Simulation summary

compound	symmetry	case	functional	result
In2ScB2N5	Cm	on the lattice of In2AlB2N5	DFT-PBEsol	effective mass of electrons 0.39 m0
SnTi8	I4/mmm	-	DFT-HSE06	density of states within about 0.2 eV of the Fermi energy 0.691 states/eV per atom
ZnKCl3	Pm-3m	-	SevenNet-l3i5 (machine-learned potential)	longitudinal sound speed in the polycrystalline material 4.446 km s⁻¹; S-wave velocity of the polycrystalline material 2.398 km s⁻¹; Debye temperature from elastic wave velocities 274.1 K
AsSeI	C2/m	-	AK13	harmonic mean of the directional hole effective masses 0.958 m0
CSe2	Pbcn	-	GW (G0W0 from HSE06)	computed band-gap energy 4.85 eV
AlPd4La	Cmmm	-	DFT-r2SCAN	Debye temperature from elastic wave velocities 284.5 K
BiBa4O6	R-3c	ε_biax = -2.4% in the (10-10) plane	DFT-HSE06	cell volume per atom 18.5 Å3/atom
Zn3Sb2	C2/m	-	OFR2	computed band-gap energy 0.00 eV